Computed values

crystal, symmetry, system, method, result
hexagonal tripotassium bismuthide, No. 194, -, "r²SCAN+rVV10, Reuss's bound at 300 K", Reuss bulk modulus at 300 K by r2SCAN with dispersion forces 11.4 GPa
(100)-oriented Ag₃Cl₄Cu surface, No. 31, -, r²SCAN+rVV10, surface energy 0.22 J/m²
Ag3TaSe4, P-43m, -, r²SCAN+rVV10, density 5.85 g/cm³; energy above competing phases 11 meV/atom; cohesive energy 4.01 eV/atom
La3RhO6, P21/c, temperature: 300, r2SCAN meta-GGA, lattice thermal conductivity in its best direction at 300 K by the Boltzmann equation in r2SCAN 2.01 W/(m K); mean lattice thermal conductivity with one isotope of each element at 300 K by the Boltzmann equation in r2SCAN 1.98 W/(m K); share of the heat-carrying phonons' scattering that is by four-phonon collisions at 300 K by the Boltzmann equation in r2SCAN 5.6 %; free path beyond which half of the heat is carried at 300 K by the Boltzmann equation in r2SCAN 23.5 nm; lattice thermal conductivity along a at 300 K by the Boltzmann equation in r2SCAN 1.96 W/(m K); lattice thermal conductivity along b at 300 K by the Boltzmann equation in r2SCAN 2.01 W/(m K)
(110)-oriented G-phase Co₁₆Ge₇Nb₆ surface, -, -, r2SCAN meta-GGA, surface energy 2.12 J/m²
α-calcium pentafluoroaluminate, -, -, r²SCAN+rVV10, density 2.98 g/cm³; energy above competing phases 14 meV/atom; cohesive energy 5.53 eV/atom
Ba2YCu2CoO7, Ima2, "wavelength: 633, thickness: 10", "r²SCAN, from the optical spectrum", plasma energy of the free electrons 0.69 eV
Pb₇SnTe₈, No. 225, -, HSE06 with independent particles, electronic permittivity by independent particles on HSE06's bands 21.65; absorption coefficient at 193 nm on HSE06's bands 91.92 per μm